DFT results

At the ωB97M-V//ωB97X-D3(BJ) level, gaseous GeI4 (name: germanium tetraiodide) (remark: not checked against measurements) shows an adiabatic ionization energy (rearranged cation) of 9.15 eV and an adiabatic electron affinity EA_ad of 2.66 eV.
At the LAK on r²SCAN geometries level, SiGe (F-43m) with Sn on 6.25% of the Ge sites (1.5×10²¹ cm⁻³) (ordered alloy, periodic array of neutral dopants, at the undoped r2SCAN lattice, no spin-orbit coupling) (remark: not checked against measurements) shows an rms electron–impurity matrix element times supercell volume at momentum transfer 1.13 Å⁻¹, 0.07 eV from the band edge of 16 eV Å³.
According to DFT-r2SCAN, N_O in a-In2O3 (charge -1, as a nitride ion, with N bonded to In at 2.09 Å, In at 2.14 Å, In at 2.15 Å, In at 2.16 Å) (remark: a learned potential made the glass) has a maximum harmonic wavenumber ν̃_max of the defect atoms, host held fixed of 607 cm^-1 and a Bader charge on that N atom of -1.49 e.
At the DFT-r2SCAN level, one additional N atom incorporated in an amorphous Ru50Ta50 matrix (in one cell, at the highest saddle of the easiest endless path, with nearby atoms Ta 1.97, Ta 2.00, Ta 2.04, Ru 2.19 Å away, without zero-point energy) (remark: not checked against measurements; for H in metallic glasses such barriers are mostly above the measured ones; a learned potential made the glass) shows an activation energy of permeability (per atom, from N2 gas) of -0.39 eV and a diffusion activation energy ED of 1.65 eV.
At the DFT-HSE06 level, Ge_{In} in indium(III) phosphide (InP) (charge +1) shows a Ge–P interatomic distance (4 closest P neighbours) of 2.39 Å and a force constant k of the Ge–P stretch (4 nearest P atoms) of 5.7 eV/Å².
According to DFT-HSE06, an N dangling bond (backed by two Al and one Ga) with O in place of the N near the interface of SiO2 on the polar faces of Al0.25Ga0.75N (1.0 Å into the Al0.25Ga0.75N from interface 2, the N face, (000-1), of Al0.25Ga0.75N against SiO2) (remark: one site in one model) has a total spin magnetic moment (q = 0) of 0.00 μ_B, a nearest-neighbour distance of the O atom (O–Al), q = 0 of 1.813 Å and an intrinsic atomic orbital (IAO) partial charge of O in charge state 0 of -0.83 e.
According to r²SCAN+rVV10, the reaction Ru(EtCp)2 → C14H17Ru* + H* (by C-H scission; Ru(EtCp)2 = bis(ethylcyclopentadienyl)ruthenium) at a full inhibitor layer of diethyl sulfide (bound by Et2S → C2H5S* + C2H5*; 2.5 per nm²) on clean Ru(0001) (1.57 nm² cell) (remark: an unconfirmed saddle; the inhibitors move aside, over an unknown barrier) has a r‡(C–H) for the reacting atoms of 1.59 Å, a r‡(H–Ru) for the reacting atoms of 1.72 Å and a r‡(C–Ru) for the reacting atoms of 2.15 Å.
According to RPBE, Ru substituting for Ni at the Σ9 (221)[1-10] symmetric tilt grain boundary in CsCl-type NiAl (one solute atom per 0.74 nm²) (remark: not checked against measurements; the cut leaves faces that lie above the crystal's plain ones) has a Rice-Wang ΔW_sep per solute, no solute migration to a better surface site after cleavage (< 0 embrittling) of 0.50 eV.
According to transition-state theory on optB88-vdW//r²SCAN+rVV10, the reaction O-H* + Hf(MeCp)2Me(OMe) → O-Hf(MeCp)2Me* + MeOH (Hf(MeCp)2Me(OMe) = methoxo(methyl)bis(methylcyclopentadienyl)hafnium) on OH- and NH-terminated β-Si3N4(0001) (6.0 OH/nm², 6.0 NH/nm²) (1.50 nm² cell, gas at 10 Pa) (remark: r2SCAN+rVV10 missed its lab check on sticking probabilities; the slab has a lower form) has a lg(r_net / s⁻¹) per site, competing pathways excluded, T = 150 °C of 0.0, a lg(r_net / s⁻¹) per site, competing pathways excluded, T = 250 °C of -0.9, a lg(r_net / s⁻¹) per site, competing pathways excluded, T = 350 °C of -1.6 and a lg(r_net / s⁻¹) per site, competing pathways excluded, T = 450 °C of -2.0.
At the spin-polarized r²SCAN+rVV10 on geometries relaxed without spin level, a shorted capacitor of wurtzite AlN (0001) between VO2-ended SrVO3(001) electrodes (8 cation planes thick, cubic perovskite SrVO3 strained to fit the film, abrupt single-domain model) (remark: the same calculation in HSE06 missed its lab check; an electrode reconstructed; sensitive to spin) shows an electron Schottky barrier height with polarization pointing away from the interface of 3.64 eV, a φBn at the interface where P points from the film into the electrode of 2.05 eV, an EF − EV at the interface that the polarisation points away from of 1.24 eV and a hole Schottky barrier height with polarization pointing toward the interface of 2.83 eV.
At the ωB97M-V/SMD//B3LYP-D4 level, the aqueous cleavage of the Si-Si bond of SiH2(OH)-Si(GeH3)3 (a cluster model of SiGe) by OH⁻ (3 further explicit waters, etchant at 1 mol/L, associative path) (remark: this method missed its lab check) shows a relative electronic energy of the pre-reactive complex (separated reactants set to zero) of -82.6 kJ/mol, an Eel(TS1, Si-O formation) − Eel(separated reactants) of -37.1 kJ/mol, an electronic energy of adduct IM1 with respect to the separated reactants of -74.7 kJ/mol, a TS2 electronic energy referenced to the free reactants (Si-Si bond-breaking step) of -75.1 kJ/mol, an electronic energy of the second intermediate (bond cleaved, new group on the central atom) relative to the separated reactants of -114.1 kJ/mol and an electronic energy ΔE of the third TS (transfer of H) measured from the isolated reactants of -80.4 kJ/mol.
According to DFT-PBEsol, a stack of monoclinic HfO2(001) between TiN(111) electrodes (interface 1) (remark: one small model of the interface; the same calculation in HSE06 failed its lab check on electron barriers) has a p-type Schottky barrier height (Fermi level to oxide VBM) of 3.63 eV.